Relaxed structures from a DFT study of Mn on Sn's site in SnO2 (P42/mnm)

They can include metastable forms and reference structures, such as a clean host or a free molecule. Learned potentials proposed many of the starting structures, and made any amorphous part.

A periodic cell (MnO80Sn39, charge -1, net moment 4 μB), relaxed in HSE06:
120
Lattice="9.5191 -4.7596 -6.4013 -4.7596 -9.5191 6.4013 -9.5191 4.7596 -6.4013" pbc="T T T"
O 0.951 -0.955 -11.157
O 1.469 -3.335 -9.579
O -1.468 -1.449 -9.594
Sn 0.022 -0.022 -9.642
O -3.279 1.445 -9.616
O -3.837 -5.675 -8.008
O -0.93 -3.838 -7.998
O 3.829 -3.842 -7.993
Sn -2.389 -2.374 -8.006
Sn 2.373 -2.384 -7.991
O -3.853 -0.915 -8
O 0.924 -0.927 -7.994
O -5.698 0.944 -8.009
O -3.323 -8.087 -6.403
O -1.462 -6.23 -6.401
O 3.301 -6.216 -6.401
Sn -4.76 -4.762 -6.406
Sn -0.014 -4.766 -6.398
Sn 4.761 -4.751 -6.399
O -3.306 -3.298 -6.403
O 1.445 -3.303 -6.388
O 6.201 -3.286 -6.407
O -6.226 -1.45 -6.403
O -1.466 -1.457 -6.403
Sn -4.777 0.023 -6.407
Sn 0 0 -6.402
O -8.053 1.437 -6.395
O -3.298 1.462 -6.415
O -5.632 -8.643 -4.882
O -0.917 -8.608 -4.797
O 3.843 -8.589 -4.81
Sn -7.093 -7.18 -4.824
Sn -2.406 -7.175 -4.818
Sn 2.379 -7.138 -4.802
Sn 7.167 -7.105 -4.818
O -3.833 -5.675 -4.805
O 0.922 -5.677 -4.797
O 5.672 -5.671 -4.798
O -5.672 -3.828 -4.8
O -0.933 -3.84 -4.801
O 3.821 -3.832 -4.796
Sn -7.137 -2.379 -4.801
Sn -2.389 -2.374 -4.799
Sn 2.36 -2.372 -4.787
O -8.606 -0.934 -4.797
O -3.849 -0.914 -4.808
O 0.908 -0.912 -4.782
O -5.697 0.925 -4.801
Sn -7.159 2.393 -4.784
O -1.431 -11 -3.177
Sn 0.006 -9.531 -3.199
Sn 4.767 -9.51 -3.208
O -3.303 -8.058 -3.192
O 1.46 -8.064 -3.203
O 6.221 -8.049 -3.216
O -6.191 -6.235 -3.218
O -1.462 -6.23 -3.214
O 3.296 -6.213 -3.201
Sn -9.509 -4.774 -3.204
Sn -4.745 -4.755 -3.203
Sn -0.015 -4.763 -3.199
Sn 4.75 -4.745 -3.198
O -8.056 -3.306 -3.201
O -3.297 -3.289 -3.188
O 1.431 -3.284 -3.183
O -10.981 -1.47 -3.186
O -6.22 -1.455 -3.199
O -1.457 -1.461 -3.209
Sn -9.527 -0.009 -3.193
Sn -4.765 0.013 -3.203
O -3.328 1.481 -3.224
Sn 2.399 -11.912 -1.617
O 0.938 -10.444 -1.601
O -5.668 -8.607 -1.619
O -0.91 -8.605 -1.594
O 3.846 -8.585 -1.605
Sn -7.119 -7.147 -1.615
Sn -2.37 -7.145 -1.603
Sn 2.378 -7.139 -1.601
O -8.581 -5.687 -1.606
O -3.827 -5.679 -1.601
O 0.912 -5.691 -1.601
O -10.432 -3.848 -1.604
O -5.682 -3.842 -1.605
O -0.927 -3.844 -1.597
Sn -11.926 -2.413 -1.584
Sn -7.139 -2.38 -1.6
Sn -2.353 -2.344 -1.584
Sn 2.333 -2.339 -1.578
O -8.603 -0.93 -1.592
O -3.843 -0.911 -1.605
O 0.872 -0.876 -1.519
O -1.461 -10.981 0.013
O 3.293 -10.956 -0.007
Sn 0.017 -9.542 0.005
O -3.294 -8.062 0.001
O 1.466 -8.069 0.001
O -10.961 -6.233 0.006
O -6.205 -6.216 -0.013
O -1.453 -6.221 0.001
Sn -9.521 -4.768 -0.003
Sn -4.745 -4.752 -0.004
Sn 0 -4.756 0.004
O -8.061 -3.303 0
O -3.298 -3.289 -0.001
O -1.436 -1.432 0.001
Mn 0 0 0
O 0.938 -10.463 1.607
O -5.683 -8.592 1.592
O -0.907 -8.604 1.598
Sn -7.132 -7.135 1.589
Sn -2.37 -7.144 1.604
O -8.589 -5.677 1.591
O -3.83 -5.681 1.596
O -0.922 -3.843 1.607
O -1.481 -10.964 3.214
Sn -4.782 -9.497 3.24
O -3.292 -8.069 3.192
O -6.228 -6.184 3.177
O -5.711 -8.564 4.755

A periodic cell (MnO80Sn39, charge +1, net moment 4 μB), relaxed in HSE06:
120
Lattice="9.5191 -4.7596 -6.4013 -4.7596 -9.5191 6.4013 -9.5191 4.7596 -6.4013" pbc="T T T"
O 0.89 -0.86 -11.342
Sn -0.002 0 -9.653
O 1.427 -3.263 -9.622
O -1.461 -1.457 -9.619
O -3.266 1.429 -9.624
O -3.842 -5.696 -7.993
O -0.929 -3.836 -8
O 3.829 -3.836 -8.012
Sn -2.377 -2.367 -7.988
Sn 2.367 -2.368 -8.007
O -3.837 -0.916 -8.002
O 0.91 -0.914 -8.026
O -5.68 0.936 -8.008
Mn -4.651 -9.41 -6.401
O -3.345 -8.111 -6.401
O -1.479 -6.241 -6.401
O 3.304 -6.217 -6.401
Sn -4.759 -4.755 -6.401
Sn -0.005 -4.761 -6.401
Sn 4.734 -4.743 -6.401
O -3.3 -3.297 -6.401
O 1.451 -3.295 -6.401
O 6.202 -3.302 -6.401
O -6.224 -1.451 -6.401
O -1.451 -1.449 -6.401
Sn -4.77 0.012 -6.401
O -8.057 1.449 -6.401
O -3.294 1.451 -6.401
O -5.623 -8.629 -4.942
O -0.921 -8.6 -4.807
O 3.855 -8.594 -4.801
Sn -7.126 -7.152 -4.821
Sn -2.381 -7.148 -4.794
Sn 2.38 -7.138 -4.8
O -3.842 -5.696 -4.81
O 0.919 -5.675 -4.8
O 5.71 -5.673 -4.822
O -5.683 -3.842 -4.8
O -0.929 -3.836 -4.802
O 3.829 -3.836 -4.79
Sn -7.138 -2.38 -4.8
Sn -2.377 -2.367 -4.815
Sn 2.367 -2.368 -4.796
O -8.603 -0.915 -4.793
O -3.837 -0.916 -4.801
O 0.91 -0.914 -4.777
O -5.68 0.936 -4.795
Sn -7.149 2.4 -4.818
Sn 7.095 -7.175 -4.747
O -1.487 -10.956 -3.215
Sn 0.002 -9.521 -3.2
Sn 4.75 -9.538 -3.192
O -3.308 -8.064 -3.209
O 1.462 -8.061 -3.202
O 6.206 -8.072 -3.168
O -6.198 -6.253 -3.215
O -1.464 -6.209 -3.197
O 3.31 -6.217 -3.204
Sn -9.517 -4.761 -3.201
Sn -4.769 -4.778 -3.209
Sn 4.761 -4.754 -3.199
Sn -0.004 -4.75 -3.201
O -8.057 -3.301 -3.199
O -3.313 -3.313 -3.234
O 1.427 -3.263 -3.18
O -6.21 -1.458 -3.197
O -1.461 -1.457 -3.184
O -10.983 -1.449 -3.204
Sn -9.523 0.01 -3.2
Sn -4.758 0.005 -3.203
O -3.267 1.43 -3.179
Sn -0.002 0 -3.15
Sn -2.425 -2.415 -1.655
Sn 2.393 -11.911 -1.581
O 0.92 -10.454 -1.605
O -5.677 -8.607 -1.625
O -0.92 -8.599 -1.6
O 3.837 -8.601 -1.602
Sn -7.135 -7.154 -1.605
Sn -2.376 -7.144 -1.6
Sn 2.381 -7.139 -1.601
O -8.586 -5.687 -1.608
O -3.822 -5.665 -1.599
O 0.916 -5.674 -1.609
O -10.441 -3.841 -1.595
O -5.665 -3.834 -1.6
O -0.921 -3.799 -1.579
Sn -11.901 -2.389 -1.607
Sn -7.139 -2.379 -1.602
Sn 2.37 -2.36 -1.583
O -8.6 -0.915 -1.601
O -3.81 -0.914 -1.579
O 0.89 -0.861 -1.46
O -1.468 -10.975 0
O 3.287 -10.956 0
Sn -4.755 -9.511 0
Sn 0.006 -9.528 0
O -3.304 -8.055 0
O 1.455 -8.055 0
O -10.952 -6.227 0
O -6.209 -6.231 0
O -1.458 -6.213 0
Sn -9.503 -4.765 0
Sn -4.763 -4.768 0
Sn 0.009 -4.772 0
O -8.052 -3.303 0
O -3.268 -3.262 0
O -1.345 -1.34 0
O 0.92 -10.454 1.605
O -5.677 -8.607 1.625
O -0.92 -8.599 1.6
Sn -7.135 -7.154 1.605
Sn -2.376 -7.144 1.6
O -8.586 -5.687 1.608
O -3.822 -5.665 1.599
O -0.921 -3.799 1.579
O -1.487 -10.955 3.215
O -3.308 -8.064 3.209
O -6.198 -6.253 3.215
O -5.622 -8.629 4.942

A periodic cell (MnO80Sn39, net moment 3 μB), relaxed in HSE06:
120
Lattice="9.5191 -4.7596 -6.4013 -4.7596 -9.5191 6.4013 -9.5191 4.7596 -6.4013" pbc="T T T"
O 0.879 -0.882 -11.322
Sn 0 0 -9.652
O 1.427 -3.28 -9.618
O -1.449 -1.446 -9.604
O -3.269 1.441 -9.615
O -3.836 -5.686 -7.998
O -0.936 -3.845 -8
O 3.825 -3.832 -8.009
Sn -2.385 -2.373 -8.004
Sn 2.362 -2.378 -8.007
O -3.841 -0.914 -8
O 0.913 -0.918 -8.021
O -5.684 0.938 -8.01
O -3.377 -8.139 -6.402
O -1.486 -6.256 -6.402
O 3.3 -6.215 -6.402
Sn -4.758 -4.755 -6.402
Sn -0.019 -4.772 -6.402
Sn 4.751 -4.748 -6.402
O -3.303 -3.296 -6.402
O 1.441 -3.302 -6.402
O 6.198 -3.285 -6.402
O -1.459 -1.456 -6.402
O -6.224 -1.449 -6.402
Sn -4.769 0.02 -6.402
Sn 0 0 -6.402
O -8.049 1.433 -6.402
O -3.289 1.46 -6.402
O -5.638 -8.638 -4.921
O -0.926 -8.613 -4.807
O 3.846 -8.597 -4.803
Sn -7.113 -7.159 -4.817
Sn -2.413 -7.182 -4.814
Sn 2.38 -7.14 -4.802
Sn 7.174 -7.097 -4.814
O -3.836 -5.686 -4.807
O 0.914 -5.682 -4.803
O 5.686 -5.666 -4.807
O -5.67 -3.829 -4.797
O -0.936 -3.845 -4.805
O 3.826 -3.832 -4.796
Sn -7.139 -2.38 -4.801
Sn -2.385 -2.373 -4.801
Sn 2.362 -2.378 -4.798
O -8.608 -0.931 -4.797
O -3.841 -0.914 -4.804
O 0.913 -0.918 -4.783
O -5.684 0.938 -4.795
Sn -7.165 2.399 -4.817
O -1.489 -10.961 -3.214
Sn 0.001 -9.527 -3.201
Sn 4.778 -9.512 -3.202
O -3.31 -8.074 -3.203
O 1.461 -8.065 -3.204
O 6.231 -8.044 -3.215
O -6.186 -6.239 -3.216
O -1.47 -6.235 -3.215
O 3.3 -6.214 -3.204
Sn -9.518 -4.767 -3.202
Sn -4.741 -4.753 -3.202
Sn -0.017 -4.767 -3.202
Sn 4.759 -4.752 -3.201
O -8.058 -3.306 -3.2
O -3.288 -3.284 -3.188
O 1.427 -3.28 -3.187
O -10.989 -1.476 -3.188
O -6.219 -1.454 -3.2
O -1.449 -1.446 -3.201
Sn -9.536 -0.007 -3.202
Sn -4.76 0.008 -3.202
Sn 0 0 -3.153
O -3.269 1.442 -3.189
Sn 2.406 -11.918 -1.586
O 0.925 -10.458 -1.609
O -5.671 -8.602 -1.62
O -0.917 -8.606 -1.599
O 3.849 -8.589 -1.606
Sn -7.12 -7.142 -1.605
Sn -2.374 -7.146 -1.603
Sn 2.38 -7.14 -1.602
O -8.584 -5.687 -1.607
O -3.823 -5.675 -1.599
O 0.911 -5.69 -1.606
O -10.445 -3.854 -1.596
O -5.673 -3.837 -1.6
O -0.923 -3.834 -1.596
Sn -11.932 -2.422 -1.589
Sn -7.139 -2.38 -1.602
Sn 2.354 -2.361 -1.586
Sn -2.346 -2.338 -1.589
O -8.605 -0.923 -1.6
O -3.833 -0.906 -1.596
O 0.879 -0.882 -1.482
O -1.47 -10.98 -0.001
O 3.29 -10.952 -0.001
Sn 0.01 -9.539 -0.001
O -3.3 -8.063 -0.001
O 1.465 -8.07 -0.001
O -10.957 -6.235 -0.001
O -6.199 -6.217 -0.001
O -1.456 -6.223 -0.001
Sn -9.51 -4.772 -0.001
Sn -0.001 -4.765 -0.001
Sn -4.74 -4.747 -0.001
O -8.058 -3.305 -0.001
O -3.273 -3.264 -0.001
O -1.381 -1.38 -0.001
Mn 0 0 -0.001
O 0.925 -10.458 1.607
O -5.672 -8.602 1.618
O -0.917 -8.606 1.597
Sn -7.12 -7.142 1.603
Sn -2.374 -7.146 1.601
O -8.584 -5.687 1.606
O -3.823 -5.675 1.597
O -0.923 -3.833 1.594
O -1.49 -10.961 3.212
O -3.31 -8.074 3.201
O -6.186 -6.239 3.214
O -5.638 -8.638 4.919
